First-principles data

Q: What does r2SCAN meta-GGA give for Cs2 I6 Ru1 (space group #225) (lattice parameters set to Rb2RuI6 values)?
A: The nearest-neighbor distance averaged over all atoms is 2.997 Å and the average of the 12 shortest interatomic distances from the Cs site is 4.003 Å.

Q: What does r2SCAN meta-GGA give for As1 Nb1 (space group #62) (lattice parameters set to MoAs values)?
A: The nearest-neighbor distance averaged over all atoms is 2.519 Å and the average of the 6 shortest interatomic distances from the Nb site is 2.598 Å.

Q: What does HSE06 hybrid DFT give for Bi1 Cs2 I6 In1 (space group #225) ((111) biaxial strain, ε∥ = +3%, ε⊥ = 0)?
A: The nearest-neighbor distance averaged over all atoms is 3.347 Å, the min. Bi–1NN distance is 3.093 Å and the longest Bi bond length in the first coordination shell is 3.093 Å.

Task: estimate the DFT (PBEsol) result for GdKSe2 (space group R-3m) (on the lattice of GdTlSe2).
Answer: nearest-neighbor distance averaged over all atoms 2.969 Å and average of the 6 shortest interatomic distances from the K site 3.260 Å

Q: What does r2SCAN meta-GGA give for Mg4 O8 Si1 Sn1 (space group #156) (+2% uniaxial deformation along [1-100], cell otherwise fixed)?
A: The nearest-neighbor distance averaged over all atoms is 1.862 Å, the min. O–1NN distance is 1.648 Å and the longest O bond length in the first coordination shell is 2.151 Å.

Task: estimate the HSE06 hybrid DFT result for NaLiV2S4 (space group P-3m1) (on the lattice of NaLiTa2S4).
Answer: nearest-neighbor distance averaged over all atoms 2.495 Å and average of the 6 shortest interatomic distances from the V site 2.409 Å

Q: What does DFT (PBEsol) give for Nb2Fe7 (space group C2/m) (on the lattice of Hf2Fe7)?
A: The nearest-neighbor distance averaged over all atoms is 2.454 Å and the average of the 16 shortest interatomic distances from the Nb site is 2.853 Å.

Q: What does HSE06 hybrid DFT give for CsAs4N3O6 (space group P6/mmm) (+1.8% shear strain between [1-100] and [11-20])?
A: The nearest-neighbor distance averaged over all atoms is 1.773 Å, the min. Cs–1NN distance is 3.325 Å and the longest Cs bond length in the first coordination shell is 3.359 Å.